DFT results

When the reaction Al(NMe2)2* + F* → Al vacancy + AlF(NMe2)2(g) at a top Al atom (originally bonded to 3 O and 3 F) on fluorinated (0001)-oriented alpha-phase Al2O3, fluorine areal density 15.3×10¹⁴ cm⁻² (periodic surface cell, 1.37 nm² in area) is calculated with HSE06-D3(BJ)//r2SCAN+rVV10 (remark: not checked against measurements; a state may be metastable), the desorption energy of the etch product is 2.04 eV.